GGA-PBE gives In<sub>2</sub>V<sub>2</sub>O<sub>3</sub>S<sub>3</sub> (space group C2) (-0.8% biaxial strain parallel to (001)) a net spin moment of 0.39 Bohr magnetons per atom.

GGA-PBE gives ordered Hf<sub>0.5</sub>Zr<sub>0.5</sub>NbO<sub>4</sub> (space group C222) a mean atomic volume of 13.9 A^3/atom.

PBE+D3(BJ) predicts that Zn<sub>4</sub>S<sub>3</sub>O (space group P3m1) (-1% biaxial strain parallel to (0001)) has a mean atomic volume of 17.6 A^3/atom.

PBE+D3(BJ) gives NbSTe (space group P-6m2) (P-6m2 ordering, 5% unlike pairs) (remark: doubtful) a density of states within about 0.4 eV of the Fermi energy of 0.770 states/eV per atom.

GGA-PBEsol predicts that Y3Hf3CoHg2 (space group Amm2) (-1.6% uniaxial strain along [010]) has a density of states within about 0.2 eV of the Fermi energy of 1.280 states/eV per atom, an elastic strain energy of 1.227 meV per atom and a uniaxial stress (tension positive) of -0.991 GPa.

r²SCAN predicts that Ba2FeNbO6 (space group P4/mmm) (remark: not the ground state) has a density of states within about 0.2 eV of the Fermi energy of 0.141 states/eV per atom, a DOS spin polarization near E<sub>F</sub> of -52.15 % and a maximum spin magnetic moment on a single atom of 3.801 μB.

MACE-MPA-0 (machine-learned potential) predicts that RbAu<sub>3</sub>O<sub>2</sub> (rubidium gold oxide) (space group P-3m1) has a formation energy per atom of -0.45 eV/atom.

GGA-PBE gives Li<sub>8</sub>HfO<sub>6</sub> (lithium hafnium oxide) (space group R-3) (+1% biaxial strain parallel to (0001)) (remark: doubtful) an average electron effective mass of 1.58 m_e.

r2SCAN+D3(BJ) predicts that ordered Cd<sub>0.25</sub>Zn<sub>0.75</sub>S (space group P-43m) has a Hill-averaged shear modulus G<sub>H</sub> of 28.72 GPa, a Young's modulus (Voigt–Reuss–Hill average) of 76.54 GPa, a second-order elastic constant C<sub>11</sub> of 99.13 GPa, a second-order elastic constant C<sub>12</sub> of 64.56 GPa and a second-order elastic constant C<sub>44</sub> of 40.37 GPa.

GGA-PBEsol predicts that a freestanding sheet of HfZr<sub>2</sub>Se<sub>6</sub> (hafnium zirconium selenide) has an average two-dimensional elastic modulus E<sub>2D</sub> of 65.70 N/m.

mBJ predicts that ordered CdHf<sub>0.5</sub>Ti<sub>0.5</sub>O<sub>3</sub> (space group R3) (remark: doubtful) has an average electron effective mass of 1.86 m_e.

PET-OMat-S (machine-learned potential) gives ordered Ta<sub>1.5</sub>Nb<sub>1.5</sub>Sn (space group Pmm2) (uniaxial strain ε = +1% along [100]) a mean atomic volume of 19.0 A^3/atom.

r²SCAN predicts that AgCu2In (space group F-43m) has a mean atomic volume of 15.4 A^3/atom.

r²SCAN predicts that Sc<sub>2</sub>RuFeO<sub>6</sub> (scandium ruthenium iron oxide) (space group C2/m) has a formation energy per atom of -2.05 eV/atom.

r2SCAN+D3(BJ) gives ordered W<sub>0.5</sub>Mo<sub>0.5</sub>S<sub>0.25</sub>Se<sub>1.75</sub> (space group Pm) an orientationally averaged effective hole mass (harmonic average) of 0.867 m_e.

PET-OMat-S (machine-learned potential) predicts that CdCuS<sub>2</sub> (cadmium copper sulfide) (space group R3m) has an incompressibility of 62 GPa.